Simulation summary

With DFT-LDA, we obtain for Sn9Si [R3m] (+3% biaxial strain in the (0001) plane) a density of states within about 0.2 eV of the Fermi level of 0.099 states/eV per atom, an energy relative to the unstrained cell of 16.95 meV/atom and a mean in-plane stress, positive in tension of 2.601 GPa.
With SG4, we obtain for Rh2Cu3 [No. 166] (+0.5% biaxial strain parallel to (0001)) a density of states within about 0.2 eV of the Fermi level of 0.863 states/eV per atom, an energy relative to the unstrained cell of 0.808 meV/atom and a mean in-plane stress, positive in tension of 2.051 GPa.
Calculations on YAu3B2 [No. 191] (in the YIr3B2 lattice) with r2SCAN-L yield a density of states within about 0.2 eV of the Fermi level of 0.488 states/eV per atom.
Calculations on V2RhGa [P4/mmm] with PBEsol+SOC yield a density of states within about 0.2 eV of the Fermi level of 1.088 states/eV per atom.
With LDA+U, we obtain for RbLiZnF6 [No. 149] (in the RbLiHgF6 lattice) (remark: doubtful: a missing or small moment may come from starting with too little spin, or none) a density of states within about 0.2 eV of the Fermi level of 2.189 states/eV per atom.
With r²SCAN, we obtain for Sc3CuRh2Ga3 [No. 189] a density of states within about 0.2 eV of the Fermi level of 0.587 states/eV per atom.
With DFT-LDA, we obtain for ZrWPtS6 [No. 156] a density of states within about 0.2 eV of the Fermi level of 0.205 states/eV per atom.
Calculations on In2GaAs2Sb [No. 164] (strained +2.25% in shear between [0001] and [1-100]) with r2SCAN+SOC yield a density of states within about 0.2 eV of the Fermi level of 0.426 states/eV per atom, an energy relative to the unstrained cell of 1.298 meV/atom and a shear stress of 0.833 GPa.
Calculations on LaNiAl4Ge2 [No. 166] (+1% biaxial strain parallel to (0001)) with HSE yield a density of states within about 0.2 eV of the Fermi level of 0.176 states/eV per atom, an energy relative to the unstrained cell of 2.442 meV/atom and a mean in-plane stress, positive in tension of 1.929 GPa.
With HSEsol+SOC, we obtain for Ni2AuCd [No. 123] (uniaxial [100] strain of +0.5%) a density of states within about 0.2 eV of the Fermi level of 0.317 states/eV per atom and a mean Fermi velocity of 6.541 10⁵ m/s.
Calculations on Pd5Ag [No. 123] with HSE yield a density of states within about 0.2 eV of the Fermi level of 0.988 states/eV per atom.
With SCAN, we obtain for LaPd4Zn [Cmmm] (-4.5% biaxial strain in the (100) plane) a density of states within about 0.2 eV of the Fermi level of 0.340 states/eV per atom.
Calculations on CuInTe2 [No. 160] with DFT-LDA yield a density of states within about 0.2 eV of the Fermi level of 0.152 states/eV per atom and a mean Fermi velocity of 3.885 10⁵ m/s.
Calculations on Y3InN [No. 221] (in the Sc3InN lattice) with GGA-PBEsol yield a density of states within about 0.2 eV of the Fermi level of 0.281 states/eV per atom.
Calculations on Y2Fe4Si3Ge [Amm2] (-2.4% biaxial strain in the (001) plane) with HSE yield a density of states within about 0.2 eV of the Fermi level of 0.417 states/eV per atom, an energy relative to the unstrained cell of 19.23 meV/atom and a mean in-plane stress, positive in tension of -8.660 GPa.
With GGA-PBEsol, we obtain for Sr2PtCuAs2 [No. 187] a density of states within about 0.2 eV of the Fermi level of 0.347 states/eV per atom, a shear modulus (Hill average) of 37.63 GPa, a Young's modulus (Hill average) of 96.31 GPa, an elastic constant C11 of 158.0 GPa, an elastic constant C12 of 80.70 GPa and an elastic constant C13 of 32.61 GPa.
Calculations on CaAg [No. 63] with WC yield a density of states within about 0.2 eV of the Fermi level of 0.575 states/eV per atom and a mean Fermi velocity of 5.726 10⁵ m/s.
Calculations on VMoP2 [No. 26] with HSE yield a density of states within about 0.2 eV of the Fermi level of 0.461 states/eV per atom.
Calculations on BaPt3 [R-3m] (-1.5% uniaxial strain along [11-20]) with HSE yield a density of states within about 0.2 eV of the Fermi level of 0.305 states/eV per atom, a mean Fermi velocity of 7.919 10⁵ m/s, an energy relative to the unstrained cell of 4.908 meV/atom and a uniaxial stress, positive in tension of -4.167 GPa.
Calculations on ordered WGe0.5Si1.5 [No. 99] with GGA-PBEsol yield a density of states within about 0.2 eV of the Fermi level of 0.116 states/eV per atom, a shear modulus (Hill average) of 186.5 GPa, a Young's modulus (Hill average) of 436.6 GPa, a Drude plasma energy (mean over directions) of 2.780 eV, a Drude plasma energy (in the basal plane) of 2.608 eV and a Drude plasma energy (along c) of 3.095 eV.
Calculations on Ni7Cu [Fm-3m] with r2SCAN+rVV10 (remark: doubtful) yield a density of states within about 0.2 eV of the Fermi level of 1.083 states/eV per atom.
With GGA-PBEsol, we obtain for Mo2O3 [R-3c] (+1% uniaxial strain along [11-20]) a density of states within about 0.2 eV of the Fermi level of 0.160 states/eV per atom, an energy relative to the unstrained cell of 1.000 meV/atom and a uniaxial stress, positive in tension of 3.079 GPa.
With HISS, we obtain for HfRuTiSi2 [No. 119] (in the HfRuNiSi2 lattice) a density of states within about 0.2 eV of the Fermi level of 0.397 states/eV per atom.
With GGA-PBEsol, we obtain for Zr2Ru3IrSi3 [No. 38] a density of states within about 0.2 eV of the Fermi level of 0.500 states/eV per atom.
With HSEsol, we obtain for AgZrZn2 [No. 38] a density of states within about 0.2 eV of the Fermi level of 0.388 states/eV per atom and a mean Fermi velocity of 6.257 10⁵ m/s.
Calculations on VAu2 [I4/mmm] with TPSS (remark: not the ground state) yield a density of states within about 0.2 eV of the Fermi level of 0.957 states/eV per atom, a mean Fermi velocity of 2.432 10⁵ m/s, a spin polarisation near the Fermi level of 67.96 % and a largest spin moment on one atom of 1.730 μB.
With optB88-vdW, we obtain for TaMo8 [No. 139] a density of states within about 0.2 eV of the Fermi level of 0.549 states/eV per atom.
Calculations on ScPd5Si [No. 123] with HISS yield a density of states within about 0.2 eV of the Fermi level of 0.139 states/eV per atom.
With r²SCAN, we obtain for GaAl2N2P [No. 156] (uniaxial [11-20] strain of -1.5%) a density of states within about 0.2 eV of the Fermi level of 0.063 states/eV per atom, a resistivity times mean free path, ρλ (mean over directions) of 104.4 10⁻¹⁶ Ω m², an energy relative to the unstrained cell of 1.772 meV/atom and a uniaxial stress, positive in tension of -2.732 GPa.
Calculations on MgLuAu2Zn2 [P-3m1] (on the lattice of MgLaAu2Zn2) with SCAN+rVV10 yield a density of states within about 0.2 eV of the Fermi level of 0.417 states/eV per atom.
With WC, we obtain for BaPdBiO6 [No. 149] a density of states within about 0.2 eV of the Fermi level of 0.966 states/eV per atom.
Calculations on Rh2Cu3Al3 [No. 189] with optB88-vdW yield a density of states within about 0.2 eV of the Fermi level of 0.302 states/eV per atom.